Simulation summary

When TaMo2ReS8 (Pmm2) (-0.5% biaxial strain in the (010) plane) is calculated with rev-vdW-DF2, the V/N is 17.7 Å^3/atom.
When GeSi2 (P-3m1, trigonal) (ε_biax = +2% in the (0001) plane) is calculated with DFT-PBEsol, the harmonic mean of the directional hole effective masses is 0.230 mₑ, the strain energy per atom is 10.03 meV/atom and the average in-plane stress (tensile positive) is 3.789 GPa.
When Li2MgSnGe2 (R3m) is calculated with DFT-PBE, the V/N is 21.5 Å^3/atom.
We ran DFT-PBEsol on CSiO4 (F-43m, cubic) and found that its bulk modulus B_0 is 184 GPa.